According to r²SCAN, an O atom (bonded to 2 Ga and 1 Zn; 3.58 Å from the defect) at interstitial H (charge +1; as a hydroxyl; nearest metals Zn at 2.3 Å, In at 2.4 Å, Ga at 2.6 Å, In at 2.6 Å and Ga at 2.8 Å) in amorphous In-Ga-Zn oxide (In:Ga:Zn = 1:2:1) (remark: such values missed their lab check; a learned potential made the glass) has a ¹⁷O QCC (C_Q) of 5.87 MHz and a ηQ of 0.80.

At the LAK on r2SCAN geometries level, an O atom (bonded to 2 Ga and 1 Zn; 3.76 Å from the defect) at interstitial H (charge +1; as a hydroxyl; nearest metals Ga at 2.4 Å, Zn at 2.4 Å, Ga at 3.0 Å, Zn at 3.1 Å and Zn at 3.5 Å) in a-Ga-Zn-O (cation ratio Ga:Zn = 1:1) (remark: such values missed their lab check; a learned potential made the glass) shows a ¹⁷O QCC (C_Q) of 3.64 MHz.

At the HSE06 on r2SCAN geometries level, an O atom (bonded to 1 In and 2 Ga; 2.79 Å from the defect) at interstitial H (charge -1; as H on metal; nearest metals In at 1.9 Å, In at 1.9 Å, In at 2.8 Å, Ga at 3.0 Å and Ga at 3.1 Å) in amorphous indium gallium zinc oxide with an atomic ratio of In:Ga:Zn = 2:3:1 (remark: such values missed their lab check; a learned potential made the glass; usually not the lowest form at this charge; includes a lasting rearrangement of the glass) shows a ¹⁷O QCC (C_Q) of 5.75 MHz.

At the r²SCAN level, an O atom (bonded to 1 In, 1 Ga and 1 Zn; 2.42 Å from the defect) at interstitial H (charge +1; as a hydroxyl; nearest metals Ga at 2.3 Å, In at 2.8 Å, Ga at 3.0 Å, Zn at 3.1 Å and Ga at 3.2 Å) in amorphous indium gallium zinc oxide with an atomic ratio of In:Ga:Zn = 1:4:1 (remark: such values missed their lab check; a learned potential made the glass; includes a lasting rearrangement of the glass) shows a ¹⁷O QCC (C_Q) of 3.42 MHz and a ηQ of 0.29.

At the LAK on r2SCAN geometries level, an O atom (bonded to 3 In; 3.93 Å from the defect) at an O vacancy holding one H (charge +1; as H on metal; the missing O was bonded to 1 In and 2 Ga; nearest metals Ga at 1.9 Å, Ga at 2.5 Å, In at 2.6 Å, In at 2.9 Å and Ga at 3.6 Å) in a-In-Ga-O (cation ratio In:Ga = 2:1) (remark: such values missed their lab check; a learned potential made the glass) shows a ¹⁷O QCC (C_Q) of 3.80 MHz.

According to LAK on r2SCAN geometries, an O atom (bonded to 4 In; to 3 In without the defect; 3.79 Å from the defect) at interstitial H (charge +1; as a hydroxyl; nearest metals Zn at 2.3 Å, Ga at 2.5 Å, In at 2.6 Å, In at 3.4 Å and In at 3.4 Å) in amorphous indium gallium zinc oxide with an atomic ratio of In:Ga:Zn = 4:1:1 (remark: such values missed their lab check; a learned potential made the glass; includes a lasting rearrangement of the glass) has a ¹⁷O QCC (C_Q) of 1.66 MHz.

According to LAK on r2SCAN geometries, an O atom (bonded to 1 In and 2 Ga; 3.31 Å from the defect) at interstitial H (charge -1; as H on metal; nearest metals Ga at 1.8 Å, In at 2.0 Å, In at 2.7 Å, Ga at 3.2 Å and In at 3.4 Å) in a-In-Ga-O (cation ratio In:Ga = 1:2) (remark: such values missed their lab check; a learned potential made the glass; usually not the lowest form at this charge) has a ¹⁷O QCC (C_Q) of 4.91 MHz.

At the LAK on r2SCAN geometries level, an O atom (bonded to 2 Ga and 1 Zn; 2.20 Å from the defect) at an O vacancy holding one H (charge +1; as H on metal; the missing O was bonded to 2 Ga and 1 Zn; nearest metals Ga at 1.9 Å, Zn at 2.0 Å, Ga at 2.5 Å, Ga at 2.5 Å and Zn at 3.5 Å) in a-Ga-Zn-O (cation ratio Ga:Zn = 2:1) (remark: such values missed their lab check; a learned potential made the glass; includes a lasting rearrangement of the glass) shows a ¹⁷O QCC (C_Q) of 4.44 MHz.